Simulation summary

Crystal; Case; Theory; Remark; Quadrupole coupling C_Q of ⁶⁷Zn [MHz]; Field-gradient asymmetry η
amorphous InGaZnO4 of low density (5.24 g/cm³); "Zn atom (bonded to 4 O; 3.25 Å from the defect) at an O vacancy (charge 0; the missing O was bonded to 1 In, 1 Ga and 1 Zn; nearest metals Ga at 1.5 Å, Zn at 1.7 Å, In at 2.3 Å, Zn at 3.0 Å and Zn at 3.2 Å)"; r2SCAN; "such values missed their lab check; a learned potential made the glass; the structure isn't a minimum in HSE06"; 20.7; 0.42